- tetragonal BaSrMgWO6 (space group P4/nmm): r2SCAN high-frequency dielectric constant ε_∞ (r2SCAN) 4.15
- ScCu2As2 (space group P-3m1): r2SCAN weight gain in the first step of sulfur uptake 14.9 %
- triclinic NaCaAs3O9 (space group P-1): r2SCAN+rVV10 bulk modulus K 55 GPa
- orthorhombic Sr3Al2N4 (space group Pnna): r2SCAN mass per unit volume 4.39 g/cc, signed distance to the hull of all other phases (positive above) -31 meV per atom, cohesive energy 4.74 eV atom⁻¹; vs expt.: Sr3Al2N4 (orthorhombic): density 4.38 g/cm³ (single crystal, calculated from lattice parameters)
- Hf2TiO6 (space group P42/mnm): r2SCAN formation energy per atom -3.59 eV atom⁻¹
- monoclinic ScHf5N5 (1 0 1) surface (space group C2/m): r2SCAN electron work function 2.59 eV
- orthorhombic HfMnSi (space group Pnma): PBEsol+DMFT at 600 K with a fixed double counting magnetic-ion share of the DMFT DOS at the gap edge where that share is smaller (0 if gapless or if a wide band sets the gap) 0.00 %
- rhombohedral Sn2Te3 (space group R-3m): vdW-DF3-opt2 mass per unit volume 6.55 g/cc, signed distance to the hull of all other phases (positive above) 33 meV per atom, total density of states (TDOS) at E_F 0.50 per eV per atom
- rhombohedral PrNiO3 (space group R-3c): r2SCAN shear modulus 89 GPa, E 231 GPa
- Zr2FeCo3 (space group R-3m), (01-15) surface: r2SCAN surface energy 2.29 J/m2
- Ti3MoGa2 (space group P-3m1): r2SCAN mass per unit volume 6.75 g/cc, signed distance to the hull of all other phases (positive above) -45 meV per atom, cohesive energy 4.73 eV atom⁻¹, total density of states (TDOS) at E_F 0.44 per eV per atom
- orthorhombic TaFeB3 (1 7 0) surface (space group Cmcm): r2SCAN electron work function 4.56 eV
- AlAs: r2SCAN+rVV10 shear modulus 45 GPa, E 112 GPa; vs expt.: shear modulus 42.4 GPa, Young's modulus 116 GPa
- orthorhombic MgBe2H6 (space group Ibam): r2SCAN+rVV10 mass per unit volume 0.95 g/cc, signed distance to the hull of all other phases (positive above) 25 meV per atom, cohesive energy 2.75 eV atom⁻¹
- MgV4O10 (space group P-1): r2SCAN+U bulk modulus K 74 GPa
- monazite-type LaCrO4: HSE06 net magnetic moment μ 0.17 Bohr magnetons per atom
- triclinic ErPSe4 (space group P-1): HSE06 (remark: 4f levels left out) calculated VBM–CBM gap 2.13 eV
- L12 CoPt3: PBEsol+DMFT at 600 K with a fixed double counting magnetic-ion share of the DMFT DOS at the gap edge where that share is smaller (0 if gapless or if a wide band sets the gap) 0.00 %
- triclinic Fe7Ti5O18 (space group P1): r2SCAN+U mass per unit volume 4.82 g/cc, signed distance to the hull of all other phases (positive above) 7 meV per atom
- monoclinic Ag3CoF6 (space group P21/c): r2SCAN+U highest magnetic moment on any atom 3.08 μ_B, μ_0M 0.00 T, energy of the lowest non-ferromagnetic order relative to the ferromagnetic state -4 meV per magnetic atom
- cubic TiMnFe4 (3 1 1) surface (space group F-43m): r2SCAN surface energy 2.28 J/m2
- minrecordite (CaZn(CO3)2): HSE06 calculated VBM–CBM gap 6.21 eV
- TiNiSi-type MnNiSi (1 0 1) surface: r2SCAN electron work function 4.35 eV
- beta-Ni(OH)2: r2SCAN+U+rVV10 bulk modulus K 73 GPa; vs expt.: bulk modulus 88 GPa